DFT results

1. reaction CN* → C* + N* on Al-terminated γ-TiAl(110): RPBE//rev-vdW-DF2 (remark: not checked against measurements) energy of reaction with all species adsorbed separately -1.24 eV
2. elementary step Al(C2H5)3Cl* + Ta(CH3)3Cl* → Ta(C2H5)(CH3)3Cl* + Al(C2H5)2Cl* on Al-terminated Al3Ta(110): optB88-vdW//rev-vdW-DF2 (remark: this method puts whole depositions too far uphill) energy of reaction with all species adsorbed separately 0.41 eV
3. amorphous SiO2 with 4.1 OH per nm², reaction O-H* + B2H6 → O-BH2* + BH3* + H2 (with further changes of bonds), 1.45 nm² cell: HSE06-D3(BJ)//r2SCAN+rVV10 (remark: not checked against measurements; one patch of a glass that a learned potential made; the slab has a lower form) ΔE_rxn (separated reactants → separated products, surface annealed) -0.01 eV
4. otherwise clean Ge(001)-2×1, with one Sb atom as the first atom's partner in its dimer, reaction H* + H* → H2(g) (recombinative desorption) at neighbouring atoms of two dimers in one row (Ge-H and Ge-H), 2.56 nm² cell: RPBE//r2SCAN+rVV10 (remark: not checked against measurements) overall reaction energy, products separated 0.76 eV, pre-desorption reaction energy (to adsorbed products) 0.78 eV, energy needed to release the adsorbed product into the gas phase -0.02 eV
5. the reaction HF* → F* + H* on Rh(211): r2SCAN+rVV10//rev-vdW-DF2 (remark: not checked against measurements; the slab's lower magnetic state isn't used) energy of reaction with all species adsorbed separately -0.80 eV
6. CH2CHCH* → CH2CCH* + H* on Al/Rh-terminated RhAl(110): rev-vdW-DF2 (remark: not checked against measurements) energy of reaction with all species adsorbed separately -0.43 eV
7. NH2N(a) → NH2(a) + N(a) on the Mo(111) facet: r2SCAN+rVV10//rev-vdW-DF2 (remark: not checked against measurements) energy of reaction with all species adsorbed separately -2.18 eV
8. clean cobalt (0001) surface, reaction [C6H17N2Si]* + Ru(EtCp)2 → EtCp* + [C6H17N2Si]Ru(EtCp)* (Ru(EtCp)2 = bis(ethylcyclopentadienyl)ruthenium) at a full inhibitor layer of bis(dimethylamino)dimethylsilane (bound by SiMe2(NMe2)2 → SiC6H17N2* + ½ H2; 0.7 per nm²), 1.47 nm² cell: rev-vdW-DF2//r2SCAN+rVV10 (remark: not checked against measurements) ΔE, separated reactants → adsorbed products 0.11 eV
9. reaction Ti(CH3CH(CH3)O)* + H* → Ti* + CH3CH(CH3)OH* on Al-terminated Al3Ti(110): RPBE//rev-vdW-DF2 (remark: this method puts whole depositions too far uphill) energy of reaction with all species adsorbed separately 1.57 eV
10. reaction Ru(C2H5)Cp(CO)2* + O* → Ru(CH3CH)Cp(CO)2* + OH* on Ru(0001): r2SCAN+rVV10//rev-vdW-DF2 (remark: this method puts whole depositions too far uphill) energy of reaction with all species adsorbed separately -0.04 eV
11. 2×1-reconstructed Si(001), otherwise H-terminated, reaction CH3* + H* → CH4(g) (recombinative desorption) at the two atoms of one dimer (Si-CH3 and Si-H), 2.36 nm² cell: r2SCAN+rVV10 (remark: not checked against measurements) overall reaction energy, products separated 2.00 eV, pre-desorption reaction energy (to adsorbed products) 1.85 eV, energy needed to release the adsorbed product into the gas phase 0.15 eV
12. bare TiN(100) surface, reaction thiophene → C4H3S* + H* (by C-H scission, with the H going to the surface's N), 1.16 nm² cell: RPBE//r2SCAN+rVV10 (remark: not checked against measurements; its electronic state is in doubt) ΔE, separated reactants → adsorbed products 1.13 eV
13. otherwise H-covered 4H-SiC(000-1), reaction PH2* → PH* + H* (decomposition of an adsorbed fragment; the group's H moves to a surface C atom that is two bonds from its site) at two neighbouring top atoms (C-PH2 and bare C), 0.98 nm² cell: HSE06-D3(BJ)//r2SCAN+rVV10 with a ωB97M-V cluster correction (remark: not checked against measurements) reaction energy -1.00 eV
14. borosilicate glass with an atomic ratio B:Si = 4:15 (modeled as Si30B8O72), reaction Si-O + HF → Si-F + H-O of one molecule with one Si-O bond, at one 1.62 Å bond picked for a low transition state, with the attacked Si bonded to 4 O, and the leaving O to 2 Si at an angle of 130° to the bond: PBE0-D3(BJ) on r2SCAN+rVV10 geometries (remark: the same calculation in r2SCAN+rVV10 missed its lab check on reaction energies; the glass is a bond-switching model; the attacked bond doesn't fully break) reaction energy relative to the gas-phase molecule and the pristine glass (negative = exothermic) 0.32 eV
15. amorphous HfO2 with 6.7 OH/nm², reaction O-H* + SiH3Me → O-SiH2Me* + H2 (SiH3Me = methylsilane), 1.19 nm² cell: ωB97M-V//r2SCAN+rVV10 (remark: not checked against measurements; one patch of a glass that a learned potential made; other bonds change too) ΔE, separated reactants → adsorbed products -0.68 eV, ΔE_rxn (separated reactants → separated products) -0.60 eV, energy cost of desorbing the volatile by-product 0.08 eV
16. bare Cu(111), reaction SiMe2(tBu)(NMe2) → C8H20NSi* + H* (by C-H scission; SiMe2(tBu)(NMe2) = (tert-butyl)(dimethylamino)dimethylsilane), 0.88 nm² cell: RPBE//r2SCAN+rVV10 (remark: not checked against measurements) ΔE, separated reactants → adsorbed products 1.67 eV